{"formula": "[TeO(C₂H₃O₂)(OH)₄]⁻ anion in water", "case": "octahedral, singlet, ligand bound by 1 carboxyl O; ligand, in any protonation state: acetate", "xc": "B3LYP-D4/C-PCM with 12 explicit outer waters", "⟨r(Te–O_carboxyl)⟩ [Å]": 2.161, "average Te–O distance to the oxo ligands [Å]": 1.865, "average tellurium–hydroxide bond distance [Å]": 1.971, "H-bond count with outer waters (solute as donor)": 3, "number of H-bonds accepted from outer-shell waters": 7}